Simulation summary

a-Ga2O3, O atom (bonded to 3 Ga; 3.71 Å from the defect) at an O vacancy holding one H (charge +1; as H on metal; the missing O was bonded to 3 Ga; nearest metals Ga at 1.8 Å, Ga at 2.1 Å, Ga at 2.4 Å, Ga at 3.2 Å and Ga at 3.5 Å) by r2SCAN meta-GGA (remark: not checked against measurements; a learned potential made the glass; without the cell's charged background, about 0.2 eV higher per unit of positive charge; with the core hole its sign may differ) → initial-state O 1s core-level binding energy shift relative to the O average in the defect-free film -0.04 eV, O 1s binding energy shift without final-state effects, relative to the same atom in the absence of the defect -0.01 eV
amorphous oxide of Ga and Zn in the atomic ratio 1:5, O atom (bonded to 4 Zn; 3.10 Å from the defect) at interstitial H (charge +1; as a hydroxyl; nearest metals Zn at 2.4 Å, Ga at 2.5 Å, Zn at 2.6 Å, Ga at 2.6 Å and Zn at 2.8 Å) by r2SCAN meta-GGA (remark: not checked against measurements; a learned potential made the glass; without the cell's charged background, about 0.2 eV higher per unit of positive charge; with the core hole its sign may differ) → initial-state O 1s core-level binding energy shift relative to the O average in the defect-free film 0.35 eV, O 1s binding energy shift without final-state effects, relative to the same atom in the absence of the defect 0.12 eV
amorphous oxide of In and Zn in the atomic ratio 1:1, O atom (bonded to 2 In and 2 Zn; 3.38 Å from the defect) at interstitial H (charge -1; as H on metal; nearest metals Zn at 1.7 Å, Zn at 1.8 Å, Zn at 2.8 Å, Zn at 3.1 Å and In at 3.5 Å) by r2SCAN meta-GGA (remark: not checked against measurements; a learned potential made the glass; usually not the lowest form at this charge; without the cell's charged background, about 0.2 eV higher per unit of positive charge; with the core hole its sign may differ) → initial-state O 1s core-level binding energy shift relative to the O average in the defect-free film -0.06 eV, O 1s binding energy shift without final-state effects, relative to the same atom in the absence of the defect -0.12 eV
amorphous In-Ga-Zn-O (In:Ga:Zn = 2:1:3), O atom (bonded to 3 In and 1 Zn; 3.49 Å from the defect) at an O vacancy holding two H (charge +2; as one H on metal and a hydroxyl; the missing O was bonded to 4 In; nearest metals In at 2.2 Å, In at 2.2 Å, In at 2.5 Å, Zn at 3.0 Å and In at 3.1 Å) by r2SCAN meta-GGA (remark: not checked against measurements; a learned potential made the glass; includes a lasting rearrangement of the glass; without the cell's charged background, about 0.2 eV higher per unit of positive charge; with the core hole its sign may differ) → initial-state O 1s core-level binding energy shift relative to the O average in the defect-free film -0.30 eV, O 1s binding energy shift without final-state effects, relative to the same atom in the absence of the defect -0.11 eV
amorphous In-Zn oxide (In:Zn = 5:1), O atom (bonded to 3 In; 3.34 Å from the defect) at interstitial H (charge +1; as a hydroxyl; nearest metals In at 2.6 Å, In at 2.7 Å, In at 2.8 Å, In at 2.9 Å and In at 3.0 Å) by r2SCAN meta-GGA (remark: not checked against measurements; a learned potential made the glass; without the cell's charged background, about 0.2 eV higher per unit of positive charge; with the core hole its sign may differ) → initial-state O 1s core-level binding energy shift relative to the O average in the defect-free film -0.26 eV, O 1s binding energy shift without final-state effects, relative to the same atom in the absence of the defect 0.07 eV
amorphous In-Ga oxide (In:Ga = 2:1), O atom (bonded to 3 In and 1 Ga; 3.63 Å from the defect) at interstitial H (charge -1; as a hydroxyl; nearest metals Ga at 2.4 Å, In at 2.7 Å, In at 2.8 Å, Ga at 2.8 Å and In at 3.0 Å) by r2SCAN meta-GGA (remark: not checked against measurements; a learned potential made the glass; it may ionize in a larger cell; metals trap two of the electrons, and in HSE06 such forms are almost never as stable as charge +1; without the cell's charged background, about 0.2 eV higher per unit of positive charge; with the core hole its sign may differ) → initial-state O 1s core-level binding energy shift relative to the O average in the defect-free film 0.07 eV, O 1s binding energy shift without final-state effects, relative to the same atom in the absence of the defect -0.11 eV
amorphous In-Ga-Zn-O (In:Ga:Zn = 4:1:1), O atom (bonded to 2 In and 1 Ga; 3.57 Å from the defect) at an O vacancy (charge +2; the missing O was bonded to 2 In, 1 Ga and 1 Zn; nearest metals Zn at 2.2 Å, Ga at 2.3 Å, In at 2.5 Å, In at 2.5 Å and Ga at 3.2 Å) by r2SCAN meta-GGA (remark: not checked against measurements; a learned potential made the glass; includes a lasting rearrangement of the glass; without the cell's charged background, about 0.2 eV higher per unit of positive charge; with the core hole its sign may differ) → initial-state O 1s core-level binding energy shift relative to the O average in the defect-free film -0.20 eV, O 1s binding energy shift without final-state effects, relative to the same atom in the absence of the defect -0.12 eV
amorphous oxide of In and Ga in the atomic ratio 1:2, O atom (bonded to 4 Ga; to 3 Ga without the defect; 2.31 Å from the defect) at interstitial H (charge -1; as H on metal; nearest metals Ga at 1.5 Å, Ga at 1.9 Å, Ga at 2.8 Å, In at 3.0 Å and Ga at 3.1 Å) by r2SCAN meta-GGA (remark: not checked against measurements; a learned potential made the glass; usually not the lowest form at this charge; without the cell's charged background, about 0.2 eV higher per unit of positive charge; with the core hole its sign may differ) → initial-state O 1s core-level binding energy shift relative to the O average in the defect-free film 0.27 eV, O 1s binding energy shift without final-state effects, relative to the same atom in the absence of the defect 0.12 eV